Computed values

CoAuAl in P3m1 by DFT-r2SCAN -> density of states within about 0.2 eV of the Fermi energy 0.372 states/eV per atom, mean magnitude of the group velocity on the Fermi surface 5.285 10⁵ m/s, electron spin polarization in an energy window around E_F 4.74 %, maximum spin magnetic moment on a single atom 1.575 μB